Computed values

HSE06 on r2SCAN geometries gives a Ga atom (neighbours O at 1.82, 1.86 and 1.86 Å; H at 1.58 Å; nearest metal Zn at 3.13 Å; 1.58 Å from the defect) at an O vacancy holding one H (charge 0; as H on metal; the missing O was bonded to 1 In and 2 Ga; nearest metals Ga at 1.7 Å, In at 2.3 Å, Ga at 2.5 Å, Ga at 3.5 Å and Zn at 3.6 Å) in InGaZnO4 (amorphous, low density, 5.53 g/cm³) (remark: a learned potential made the glass; it may ionize in a larger cell; this form is never the stable one in HSE06) a site-projected s spin magnetisation (PAW sphere) of 0.006 electrons, a p-projected spin density integrated over the atomic PAW sphere of 0.009 electrons and a d component of the site-projected spin magnetisation (PAW sphere) of 0.003 electrons.